{"formula": "Ge₂SiN₄", "sg": "I4̄2d, #122", "xc": "PET-OMAD-S (machine-learned potential)", "volume [Å³/atom]": 10.7}
{"formula": "CuGaBr₄", "sg": "I4̄, #82", "xc": "hybrid DFT (HSE06)", "elastic constant C33 [GPa]": 8.86, "elastic constant C44 [GPa]": 7.43, "Poisson's ratio (Hill average)": 0.128, "longitudinal speed of sound in a polycrystal [km/s]": 1.751, "transverse speed of sound in a polycrystal [km/s]": 1.144, "elastic Debye temperature [K]": 116.3}
{"formula": "Tl₃ErV₂O₈", "sg": "P3̄m1, #164", "xc": "mBEEF", "net moment [μB/atom]": 0.21}
{"formula": "Ni4S", "sg": "P-421c", "xc": "SevenNet-l3i5 (machine-learned potential)", "elastic constant C44 [GPa]": 52.60, "highest zone-centre vibration of the computed cell [cm⁻¹]": 373.6, "Poisson's ratio (Hill average)": 0.348, "longitudinal speed of sound in a polycrystal [km/s]": 5.356, "transverse speed of sound in a polycrystal [km/s]": 2.586, "elastic Debye temperature [K]": 386.7}